First-principles data

cuprous chromite (CuCrO2) in C2/m, +1% (001) biaxial strain; mBJ (remark: doubtful); hole mass (harmonic mean over directions) 1.511 m_e
Zn3Ge3P4F4 in Imm2; PBE; volume 19.2 Å³ per atom
La2GeBr2, sheet; r2SCAN; ionization potential 4.89 eV
scandium aluminate (ScAlO3) in R32, same cell size and shape as ScGaO3; LDA; calculated band gap 4.16 eV